compound  space group  theory  result
triclinic Cl4SW  P-1, #2  the Bethe-Salpeter equation (on r2SCAN's bands)  total oscillator strength of the first bright exciton 0.26 per nm³; height of the lowest singlet exciton above the lowest triplet 173.1 meV; binding energy of the lowest singlet exciton by the Bethe-Salpeter equation 1.489 eV; height of the first bright exciton above the lowest singlet 797 meV
orthorhombic F5Li2OV  Imm2, #44  the Bethe-Salpeter equation (on r2SCAN's bands)  total oscillator strength of the first bright exciton 0.12 per nm³; height of the lowest singlet exciton above the lowest triplet 341.1 meV; binding energy of the lowest singlet exciton by the Bethe-Salpeter equation 4.167 eV; height of the first bright exciton above the lowest singlet 1360 meV
tetragonal Ge3K2O7  P4_2/mnm, #136  the Bethe-Salpeter equation (on r2SCAN's bands)  total oscillator strength of the first bright exciton 0.29 per nm³; height of the lowest singlet exciton above the lowest triplet 197.3 meV; best-polarised oscillator strength of the first bright exciton 0.4 per nm³; binding energy of the lowest singlet exciton by the Bethe-Salpeter equation 0.971 eV; height of the first bright exciton above the lowest singlet 11 meV; separation of the lowest singlet from the first that isn't dark 11 meV
rhombohedral Ga2H8KNa  R-3m, #166  the Bethe-Salpeter equation (on r2SCAN's bands)  total oscillator strength of the first bright exciton 11.82 per nm³; height of the lowest singlet exciton above the lowest triplet 473.9 meV; best-polarised oscillator strength of the first bright exciton 17.7 per nm³; binding energy of the lowest singlet exciton by the Bethe-Salpeter equation 0.896 eV; height of the first bright exciton above the lowest singlet 153 meV; separation of the lowest singlet from the first that isn't dark 153 meV
BrCl  Cmcm  the Bethe-Salpeter equation (on r2SCAN's bands)  total oscillator strength of the first bright exciton 16.80 per nm³; height of the lowest singlet exciton above the lowest triplet 574.9 meV; binding energy of the lowest singlet exciton by the Bethe-Salpeter equation 1.302 eV; height of the first bright exciton above the lowest singlet 991 meV
rhombohedral ordered K0.2Na0.8Cl  R-3m, #166  the Bethe-Salpeter equation (on r2SCAN's bands)  total oscillator strength of the first bright exciton 1.51 per nm³; height of the lowest singlet exciton above the lowest triplet 108.2 meV; best-polarised oscillator strength of the first bright exciton 2.3 per nm³; binding energy of the lowest singlet exciton by the Bethe-Salpeter equation 0.942 eV; height of the first bright exciton above the lowest singlet 0.000 meV; separation of the lowest singlet from the first that isn't dark 0.000 meV
cubic BaCaMoO6Sr  F-43m, #216  the Bethe-Salpeter equation (on r2SCAN's bands)  total oscillator strength of the first bright exciton 1.41 per nm³; height of the lowest singlet exciton above the lowest triplet 322.7 meV; binding energy of the lowest singlet exciton by the Bethe-Salpeter equation 1.026 eV; height of the first bright exciton above the lowest singlet 592 meV
Rb2SeCl6  Fm-3m  the Bethe-Salpeter equation (on r2SCAN's bands)  total oscillator strength of the first bright exciton 1.95 per nm³; height of the lowest singlet exciton above the lowest triplet 996.1 meV; best-polarised oscillator strength of the first bright exciton 2.0 per nm³; binding energy of the lowest singlet exciton by the Bethe-Salpeter equation 0.831 eV; separation of the first bright exciton from the lowest singlet 100 meV
trigonal Cs3O6RbTe2  P321, #150  the Bethe-Salpeter equation (on r2SCAN's bands)  total oscillator strength of the first bright exciton 0.48 per nm³; height of the lowest singlet exciton above the lowest triplet 729.4 meV; binding energy of the lowest singlet exciton by the Bethe-Salpeter equation 1.716 eV; height of the first bright exciton above the lowest singlet 0.000 meV
CrF6  R-3  the Bethe-Salpeter equation (on r2SCAN's bands)  total oscillator strength of the first bright exciton 0.11 per nm³; height of the lowest singlet exciton above the lowest triplet 596.7 meV; binding energy of the lowest singlet exciton by the Bethe-Salpeter equation 3.037 eV; height of the first bright exciton above the lowest singlet 689 meV
trigonal P2Pd3S8  P-3m1, #164  the Bethe-Salpeter equation (on r2SCAN's bands)  total oscillator strength of the first bright exciton 0.27 per nm³; height of the lowest singlet exciton above the lowest triplet 249.4 meV; best-polarised oscillator strength of the first bright exciton 0.8 per nm³; binding energy of the lowest singlet exciton by the Bethe-Salpeter equation 0.385 eV; height of the first bright exciton above the lowest singlet 172 meV
orthorhombic CaH3Li4N3  Imm2, #44  the Bethe-Salpeter equation (on r2SCAN's bands)  total oscillator strength of the first bright exciton 1.17 per nm³; height of the lowest singlet exciton above the lowest triplet 204.7 meV; best-polarised oscillator strength of the first bright exciton 3.5 per nm³; binding energy of the lowest singlet exciton by the Bethe-Salpeter equation 0.651 eV; separation of the first bright exciton from the lowest singlet 0.000 meV
monoclinic Cl8Ga2Sn  C2/m, #12  the Bethe-Salpeter equation (on r2SCAN's bands)  total oscillator strength of the first bright exciton 0.20 per nm³; height of the lowest singlet exciton above the lowest triplet 973.4 meV; best-polarised oscillator strength of the first bright exciton 0.6 per nm³; binding energy of the lowest singlet exciton by the Bethe-Salpeter equation 1.129 eV; height of the first bright exciton above the lowest singlet 0.000 meV
orthorhombic CrO3  Ama2, #40  the Bethe-Salpeter equation (on r2SCAN's bands)  total oscillator strength of the first bright exciton 0.18 per nm³; height of the lowest singlet exciton above the lowest triplet 529.0 meV; binding energy of the lowest singlet exciton by the Bethe-Salpeter equation 1.666 eV; height of the first bright exciton above the lowest singlet 0.000 meV
monoclinic H3Li3N2  Pm, #6  the Bethe-Salpeter equation (on r2SCAN's bands)  total oscillator strength of the first bright exciton 0.32 per nm³; height of the lowest singlet exciton above the lowest triplet 145.1 meV; binding energy of the lowest singlet exciton by the Bethe-Salpeter equation 0.673 eV; height of the first bright exciton above the lowest singlet 0.000 meV
orthorhombic F4Hg2Pd  Immm, #71  the Bethe-Salpeter equation (on r2SCAN's bands)  total oscillator strength of the first bright exciton 2.40 per nm³; height of the lowest singlet exciton above the lowest triplet 768.7 meV; best-polarised oscillator strength of the first bright exciton 7.2 per nm³; binding energy of the lowest singlet exciton by the Bethe-Salpeter equation 2.554 eV; height of the first bright exciton above the lowest singlet 2006 meV
Li3GaAl2O6  P43212  the Bethe-Salpeter equation (on r2SCAN's bands)  total oscillator strength of the first bright exciton 0.24 per nm³; height of the lowest singlet exciton above the lowest triplet 158.0 meV; best-polarised oscillator strength of the first bright exciton 0.4 per nm³; binding energy of the lowest singlet exciton by the Bethe-Salpeter equation 0.816 eV; height of the first bright exciton above the lowest singlet 73 meV; separation of the lowest singlet from the first that isn't dark 73 meV
orthorhombic CaFHO  Pnma, #62  the Bethe-Salpeter equation (on r2SCAN's bands)  total oscillator strength of the first bright exciton 1.49 per nm³; height of the lowest singlet exciton above the lowest triplet 142.4 meV; best-polarised oscillator strength of the first bright exciton 4.5 per nm³; binding energy of the lowest singlet exciton by the Bethe-Salpeter equation 1.301 eV; height of the first bright exciton above the lowest singlet 0.000 meV; separation of the lowest singlet from the first that isn't dark 0.000 meV
orthorhombic Cs2O3Zr  Cmcm, #63  the Bethe-Salpeter equation (on r2SCAN's bands)  total oscillator strength of the first bright exciton 0.27 per nm³; height of the lowest singlet exciton above the lowest triplet 172.9 meV; binding energy of the lowest singlet exciton by the Bethe-Salpeter equation 0.967 eV; height of the first bright exciton above the lowest singlet 0.000 meV
orthorhombic MoO2Cl2·H2O  Pmn2_1, #31  the Bethe-Salpeter equation (on r2SCAN's bands)  total oscillator strength of the first bright exciton 0.21 per nm³; height of the lowest singlet exciton above the lowest triplet 319.4 meV; best-polarised oscillator strength of the first bright exciton 0.6 per nm³; binding energy of the lowest singlet exciton by the Bethe-Salpeter equation 1.368 eV; height of the first bright exciton above the lowest singlet 241 meV; separation of the lowest singlet from the first that isn't dark 104 meV
rhombohedral As2CaGa2O7  R32, #155  the Bethe-Salpeter equation (on r2SCAN's bands)  total oscillator strength of the first bright exciton 4.76 per nm³; height of the lowest singlet exciton above the lowest triplet 758.4 meV; best-polarised oscillator strength of the first bright exciton 7.1 per nm³; binding energy of the lowest singlet exciton by the Bethe-Salpeter equation 1.250 eV; height of the first bright exciton above the lowest singlet 0.000 meV; separation of the lowest singlet from the first that isn't dark 0.000 meV
AgNO3  R3c  the Bethe-Salpeter equation (on r2SCAN's bands)  total oscillator strength of the first bright exciton 0.14 per nm³; height of the lowest singlet exciton above the lowest triplet 326.3 meV; binding energy of the lowest singlet exciton by the Bethe-Salpeter equation 1.500 eV; height of the first bright exciton above the lowest singlet 474 meV
monoclinic BeH4Na2  P2_1/m, #11  the Bethe-Salpeter equation (on r2SCAN's bands)  total oscillator strength of the first bright exciton 0.55 per nm³; height of the lowest singlet exciton above the lowest triplet 369.4 meV; best-polarised oscillator strength of the first bright exciton 1.6 per nm³; binding energy of the lowest singlet exciton by the Bethe-Salpeter equation 1.295 eV; height of the first bright exciton above the lowest singlet 0.000 meV; separation of the lowest singlet from the first that isn't dark 0.000 meV
orthorhombic FNb2O7Sb  Cmmm, #65  the Bethe-Salpeter equation (on r2SCAN's bands)  total oscillator strength of the first bright exciton 2.10 per nm³; best-polarised oscillator strength of the first bright exciton 6.3 per nm³; binding energy of the lowest singlet exciton by the Bethe-Salpeter equation 0.266 eV; height of the first bright exciton above the lowest singlet 0.000 meV